We ran r2SCAN on an O atom (neighbours Zn at 1.91 Å (which has 4 O), Zn at 2.04 Å (4 O), In at 2.18 Å (6 O), In at 2.25 Å (5 O)) in InGaZnO4 (amorphous, low density, 5.53 g/cm³) (undefected host, quenched structure no. 1) (remark: not checked against measurements; a learned potential made the glass) and found that its O 1s XPS binding energy shift (initial-state approximation) referenced to the mean of all O sites in the defect-free film is -0.31 eV.